- substitutional Sn at the B site with an adjacent H adatom in a freestanding h-BN monolayer: r²SCAN+rVV10 stable defect charge q (E_F = midgap) 0.00 e
- S-site Ru in free-standing 2H-WS2 single layer: rev-vdW-DF2 stable defect charge q (E_F = midgap) 0.00 e
- Nb_W in free-standing monolayer Janus 2H-WSSe: dielectric-dependent range-separated hybrid r²SCAN (remark: a charge is only barely stable) stable defect charge q (E_F = midgap) -1 e, maximum stable charge state 1 e, most negative thermodynamically stable charge -1 e
- S-site Cu in free-standing 2H-MoS2 single layer: dielectric-dependent range-separated hybrid r²SCAN stable defect charge q (E_F = midgap) 0.00 e, maximum stable charge state 1 e, most negative thermodynamically stable charge -1 e
- OH on S's site in free-standing monolayer 1T-HfS2: rev-vdW-DF2 stable defect charge q (E_F = midgap) 1 e
- O on S's site in free-standing monolayer 1T-SnS2: dielectric-dependent range-separated hybrid r²SCAN stable defect charge q (E_F = midgap) 0.00 e, lone stable charge state 0.00 e
- NO-for-Te substitution in a suspended 2H-MoTe2 monolayer: r²SCAN+rVV10 stable defect charge q (E_F = midgap) 0.00 e
- complex of Cl_Se and an adjacent in-plane V_Se in a free-standing 2H-phase WSe2 monolayer: r²SCAN+rVV10 stable defect charge q (E_F = midgap) 0.00 e
- O_Se in free-standing monolayer Janus 2H-MoSSe: r²SCAN+rVV10 stable defect charge q (E_F = midgap) 0.00 e
- O on an inner site of N in free-standing monolayer WSi2N4: rev-vdW-DF2 stable defect charge q (E_F = midgap) 1 e
- intralayer interstitial Si_i in unsupported monolayer MoSi2N4: r²SCAN+rVV10 stable defect charge q (E_F = midgap) 0.00 e
- H on Se's site in free-standing monolayer 2H-MoSe2: dielectric-dependent range-separated hybrid r²SCAN stable defect charge q (E_F = midgap) 0.00 e, maximum stable charge state 1 e, most negative thermodynamically stable charge -1 e
- substitutional Mo on the Zr site in freestanding 1T-ZrSe2 monolayer: r²SCAN+rVV10 stable defect charge q (E_F = midgap) -1 e
- Cl adatom on free-standing monolayer black phosphorus: HSE06 hybrid DFT stable defect charge q (E_F = midgap) 0.00 e, maximum stable charge state 1 e, most negative thermodynamically stable charge -1 e
- N on Se's site in free-standing monolayer 1T-PtSe2: rev-vdW-DF2 stable defect charge q (E_F = midgap) 0.00 e
- Au-for-Pd substitution in suspended single-layer penta-PdS2: r²SCAN+rVV10 stable defect charge q (E_F = midgap) 0.00 e